DFT results

NaSr3NbO6 [R-3c] | r2SCAN | in-plane (ab) electron effective mass: 2.0 m_0 | electron effective mass along c: 1.2 m_0